LaInTe (space group P4/nmm) by r²SCAN -> enthalpy of formation -1.16 eV/atom
ZnGa6SiN8 (space group P-42m) by GGA-PBEsol -> elastic stiffness coefficient c33 268.6 GPa, elastic stiffness coefficient c44 148.1 GPa, Voigt-Reuss-Hill Poisson ratio ν_VRH 0.267, vL (polycrystal) 7.560 km s⁻¹, polycrystalline transverse sound velocity 4.260 km s⁻¹, θD from the mean sound velocity 632.2 K
ordered Sn0.125Ge0.25Si0.625 (space group P3m1, No. 156) by vdW-DF-cx -> enthalpy of formation 0.09 eV/atom
KAuS2 (space group Pmmm) by GGA-PBEsol -> θD from the mean sound velocity 157.6 K
HfZr4Au (space group P4/mmm) by HSE -> density of states within about 0.2 eV of the Fermi energy 0.884 states/eV per atom, Voigt–Reuss–Hill shear modulus 48.80 GPa, E_VRH 126.8 GPa, elastic stiffness coefficient c11 175.5 GPa, elastic stiffness coefficient c12 50.90 GPa, elastic stiffness coefficient c13 88.91 GPa
Na2PbCdCl6 (space group R3, No. 146) by OFR2 (remark: doubtful: it includes the strain energy of another functional's geometry) -> enthalpy of formation -1.51 eV/atom
CaAuAs (space group P63mc) by GGA-PBEsol -> Voigt–Reuss–Hill shear modulus 33.05 GPa, E_VRH 84.58 GPa, elastic stiffness coefficient c11 160.7 GPa, elastic stiffness coefficient c12 89.08 GPa, elastic stiffness coefficient c13 28.64 GPa, elastic stiffness coefficient c33 61.30 GPa
KSrRhH6 (space group F-43m, No. 216), +3% biaxial strain in the (110) plane by PBEsol+DMFT -> maximum dynamically screened moment of a d shell in the paramagnetic state 0.029 μ_B, instantaneous d-shell moment (maximum over sites) 1.054 μ_B
Ra2LaAsO6 (space group Fm-3m, No. 225) by HSE -> calculated smallest valence-to-conduction band gap at the same k-point 5.431 eV
Ag3InCu2Sn2 (space group Amm2) by DFT-LDA -> density of states within about 0.2 eV of the Fermi energy 0.230 states/eV per atom
In4Al2As3P3 (space group P3m1, No. 156) by HLE17 -> calculated energy band gap 0.88 eV
ZnInGaTe4 (space group I-4, No. 82) by MACE-MPA-0 (machine-learned potential) -> cell volume per atom 33.2 Å3/atom